DFT results

Calculations on the ligand transfer O* + SOBr2 → O-SOBr* + Br*, which hands Br to a top Si atom (originally bonded to 4 O) on a-SiO2 with 1.4 free OH/nm² (1.45 nm² cell) with RPBE//r2SCAN+rVV10 (remark: not checked against measurements; one patch of a glass that a learned potential made; the site is in a strained three-membered ring; the surface is metastable, as it has a lower form) yield a ΔE_ads before reaction (negative if bound) of 0.26 eV and a ΔE from the separated reactants to the product of 0.28 eV.

With RPBE//r2SCAN+rVV10, we obtain for the etch step (*Ge)2GeF2 + H2O(g) → (*Ge)GeF2(OH) + *GeH (H2O breaking the Ge-Ge back bond; once the site has reacted with 1 F2) on Ge(100)-(2×1):F with one F per dimer atom (1.28 nm² cell) (remark: not checked against measurements) a ΔE_ads prior to reaction (< 0 when bound) of -0.16 eV, a reaction energy ΔEr (product relative to isolated reactants) of 0.59 eV and an energy change on forming the product from the separated reactants at the most favourable site identified of 0.53 eV.